First-principles data

- Cd3Au2Ni3 (space group Pmmm), v(Cd)^{0} (next to 4 Au, 4 Cd and 4 Ni), supercell of 32 atoms: DFT-PBE mean radial displacement of the defect's first coordination shell (positive outward) -0.065 Å, maximum displacement of a host atom from its unrelaxed position 0.213 Å